Computed values

P-3m1 La2O3(0001) on Pnma SnS(100)
functional: r2SCAN+rVV10 with HSE06 band edges
VBO (La2O3 − SnS): -2.37 eV
CBO (La2O3 − SnS): 1.68 eV

film of rhombohedral KErS2 (10-14) on cubic GaAs (110)
functional: r2SCAN+rVV10 with HSE06 band edges
remark: 4f levels left out
VBO (KErS2 − GaAs): -1.49 eV
CBO (KErS2 − GaAs): 0.403 eV

film of cubic GaSb (110) on B1 LiF (100), lattice match 2
functional: r2SCAN+rVV10 with HSE06 band edges
VBO (GaSb − LiF): 4.87 eV
CBO (GaSb − LiF): -6.36 eV

Fm-3m AgCl(110) on C2/c NdNbO4(010)
functional: r2SCAN+rVV10 with HSE06 band edges
remark: 4f levels left out
VBO (AgCl − NdNbO4): 1.53 eV
CBO (AgCl − NdNbO4): -1.30 eV

I4/mmm Ba2SnO4(001) on Pa-3 MgSe2(100)
functional: r2SCAN+rVV10 with HSE06 band edges
VBO (Ba2SnO4 − MgSe2): 0.367 eV
CBO (Ba2SnO4 − MgSe2): 2.12 eV

Fd-3m Y2Ti2O7(110) on Fd-3m Ca2Nb2O7(110)
functional: r2SCAN+rVV10 with HSE06 band edges
VBO (Y2Ti2O7 − Ca2Nb2O7): -1.44 eV
CBO (Y2Ti2O7 − Ca2Nb2O7): 0.130 eV

film of orthorhombic K2Se3 (110) on rhombohedral CaUO4 (01-12)
functional: r2SCAN+rVV10 with HSE06 band edges
VBO (K2Se3 − CaUO4): 2.38 eV
CBO (K2Se3 − CaUO4): 0.276 eV

film of monoclinic TiS3 (001) on rhombohedral Al2O3 (01-12)
functional: r2SCAN+rVV10 with HSE06 band edges
VBO (TiS3 − Al2O3): 1.78 eV
CBO (TiS3 − Al2O3): -5.33 eV

film of hexagonal CaIn2P2 (0001) on tetragonal TlInTe2 (110)
functional: r2SCAN+rVV10 with HSE06 band edges
VBO (CaIn2P2 − TlInTe2): 0.504 eV
CBO (CaIn2P2 − TlInTe2): 0.733 eV

film of rhombohedral GeTe (11-20) on tetragonal CuGaS2 (110)
functional: r2SCAN+rVV10 with HSE06 band edges
VBO (GeTe − CuGaS2): 0.782 eV
CBO (GeTe − CuGaS2): -0.696 eV

film of cubic LiCl (100) on cuprite Cu2O (110)
functional: r2SCAN+rVV10 with HSE06 band edges
VBO (LiCl − Cu2O): -3.03 eV
CBO (LiCl − Cu2O): 2.91 eV

film of rhombohedral MoS2 (0001) on palmierite-type Ba3V2O8 (0001)
functional: r2SCAN+rVV10 with HSE06 band edges
VBO (MoS2 − Ba3V2O8): 0.135 eV
CBO (MoS2 − Ba3V2O8): -3.80 eV

P4/nmm PrSF(001) on Pnnm OsP2(101)
functional: r2SCAN+rVV10 with HSE06 band edges
remark: 4f levels left out
VBO (PrSF − OsP2): -1.69 eV
CBO (PrSF − OsP2): -0.992 eV

P63/mmc LaSeF(10-12) on P4mm BaTiO3(110), fit 2
functional: r2SCAN+rVV10 with HSE06 band edges
VBO (LaSeF − BaTiO3): 1.93 eV
CBO (LaSeF − BaTiO3): 1.09 eV

film of orthorhombic BaZnOS (011) on cubic RbI (100)
functional: r2SCAN+rVV10 with HSE06 band edges
VBO (BaZnOS − RbI): 1.19 eV
CBO (BaZnOS − RbI): -0.0397 eV

film of antiferroelectric PbZrO3 (100) on cubic Ge (110), lattice match 4
functional: r2SCAN+rVV10 with HSE06 band edges
VBO (PbZrO3 − Ge): -1.48 eV
CBO (PbZrO3 − Ge): 1.38 eV